Computed values

HSE run on NaGaH in R-3m, rhombohedral (remark: doubtful: it includes the strain energy of another functional's geometry) finished: E_form = -0.17 eV/atom
DFT-LDA run on Lu4SnC2Sb in P-6m2 finished: theoretical VBM–CBM gap = 0.00 eV
HSE03 run on ordered In0.25Ga0.25Al0.5N in I-42m, tetragonal, (001) in-plane biaxial strain of +2.4%, no out-of-plane cell relaxation finished: theoretical Eg (direct) = 2.631 eV
PET-MAD-S 1.6 (machine-learned potential) run on Ca2FeCo3Si2P2 in C2, monoclinic finished: atomic volume = 14.2 A^3/atom
GGA-PBEsol run on Au2AgSi in R-3m, rhombohedral (remark: without LO-TO splitting) finished: ω_max(Γ) = 290 cm^-1
DFT-LDA run on Ta2W2MoN5 in P3m1, +0.8% uniaxial strain along [0001] finished: atomic volume = 10.2 A^3/atom
PET-MAD-S 1.6+D3(BJ) (machine-learned potential) run on PbHg2ZnTe4 in Pmm2, orthorhombic finished: E_form = -0.28 eV/atom
GGA-PBEsol run on ordered Ba0.25Ca0.75S in Cmmm, orthorhombic finished: reciprocal of the direction-averaged inverse hole effective mass = 0.513 m_0, G_VRH = 35.19 GPa, polycrystalline Young's modulus (Hill) = 87.43 GPa, frequency of the highest optical mode at Γ in the computed cell = 272.5 cm^-1, ν_VRH = 0.242, longitudinal sound speed in the polycrystalline material = 5.652 km/s
GW (G₀W₀@PBE) run on LiBeAs in P4/nmm, tetragonal, (100) in-plane biaxial strain of +3%, no out-of-plane cell relaxation finished: theoretical Eg (direct) = 1.766 eV
r²SCAN run on MoF3 in R-3c, rhombohedral (remark: not the ground state) finished: largest single-site spin moment (m_max) = 2.020 μ_B; vs lab value: ordered moment = 3 μB (distorted ReO3 type, for Mo)
DFT-LDA run on LaNiGa in P4/nmm, tetragonal (remark: doubtful: it includes the strain energy of another functional's geometry) finished: E_form = -0.45 eV/atom
r²SCAN run on tetragonal AgGaS2, under uniaxial strain of +1.5% in the [001] direction, other dimensions fixed finished: nearest-neighbor distance averaged over all atoms = 2.364 Å, shortest center-to-vertex distance in the Ag coordination polyhedron = 2.568 Å, maximum first-shell Ag–neighbour separation r_max = 2.568 Å
SOGGA11-X run on Ge3Si11 in R3m, rhombohedral finished: theoretical Eg (direct) = 3.653 eV
HSE run on Ta3Cr in P4/mmm, tetragonal, (100) in-plane biaxial strain of +2%, no out-of-plane cell relaxation finished: theoretical VBM–CBM gap = 0.00 eV
OFR2 run on Hf2Sn in I4/mcm finished: electronic DOS in a window of about ±0.2 eV centered on the Fermi energy = 0.354 states/eV per atom
HSE run on InGa2Al2P5 in I-4m2 finished: theoretical VBM–CBM gap = 2.05 eV